{"compound": "LaWO5", "space_group": "P1", "method": "r2SCAN+rVV10", "ρ [g/cm^3]": 7.54, "decomposition energy (negative if stable) [meV atom⁻¹]": 78, "cohesive energy [eV/atom]": 6.62}
{"compound": "Lu3InO", "space_group": "Pm-3m", "method": "DFT (r2SCAN)", "total magnetic moment per atom [Bohr magnetons per atom]": 0.00}